Calculations on cubic Nb₃Mn₃C [Fd3̄m, no. 227] (double counting: fixed, bands: pbesol, kelvin: 600) with PBEsol+DMFT at 600 K with a fixed double counting, paramagnetic yield an energy gap from paramagnetic DMFT of 0.0 eV, a mass enhancement m*/m from DFT+DMFT of 1.68, a linear specific-heat coefficient γ (DMFT, per f.u.) of 44.1 mJ/(mol K²), a largest PM-state long-lived site magnetic moment along one axis calculated with DMFT of 0.83 μ_B and a largest DMFT instantaneous local moment m_inst along the spin quantisation axis of 2.20 μ_B.
Calculations on an orthorhombic TaW₃(010) slab [Immm, no. 71] with r²SCAN yield a surface energy γ of 3.37 J m⁻².
Calculations on tetragonal ordered Sn₀.₅Si₀.₅O₂ [I4̄, no. 82] with r²SCAN yield a magnetization M of 0.00 μB per atom.
With r²SCAN+U, we obtain for rhombohedral MnZrO₃ [R3c, no. 161] a volume of 12.2 Å^3/atom.